First-principles data

PBE+D3(BJ) run on HfSnS4 (C2/m), sheet, 2 layers finished: cleavage energy = 0.4 J/m²
LDA run on epsilon-GaTe (P-6m2), sheet, 3 layers finished: cleavage energy = 0.2 J/m²